Task: estimate the DD-r²SCANH result for MgSiO₃ (space group Pnma).
Answer: computed E_g 8.86 eV
As measured, MgSiO3 (enstatite, Pbca) has a band gap of 8.8 eV (300 K, normal-incidence specular reflectance).